Computed values

## ordered Zn₀.₅Hg₀.₅Se [Cm, no. 8]
PBE0 results
volume: 26.1 A^3/atom

## MgHg₃S₂Te₂ [Cm, no. 8]
r²SCAN+D3(BJ) results
volume: 29.5 A^3/atom

## ordered Ta₀.₅Nb₀.₅W₃ [Imm2, no. 44]
r²SCAN results
volume: 16.3 A^3/atom

## Ti2Nb2CN3 [C2/m]
PET-OMat-S (machine-learned potential) results
volume: 10.5 A^3/atom

## Sr2Si2S3O3 [Fmmm]
SevenNet-l3i5 (machine-learned potential) results
volume: 15.1 A^3/atom

## W₃S₂ [I4/mmm, no. 139]
r²SCAN+rVV10 results
volume: 16.6 A^3/atom

## YRh₂Zn₄ [P4₂/mnm, no. 136]
r²SCAN results
volume: 16.2 A^3/atom

## ordered AmAs₀.₅P₀.₅ [P4/mmm, no. 123]
rVV10 results
volume: 25.5 A^3/atom